DFT results

According to HSE06 on r2SCAN geometries, an O atom (bonded to 2 In and 1 Ga; to 2 In, 1 Ga and 1 Zn without the defect; 2.93 Å from the defect) at an O vacancy (charge +2; the missing O was bonded to 2 In, 1 Ga and 1 Zn; nearest metals Ga at 2.1 Å, In at 2.2 Å, In at 2.7 Å, Zn at 2.9 Å and Ga at 3.1 Å) in amorphous InGaZnO4 of low density (4.75 g/cm³) (remark: such values missed their lab check; a learned potential made the glass; includes a lasting rearrangement of the glass) has a ¹⁷O C_Q of 4.41 MHz.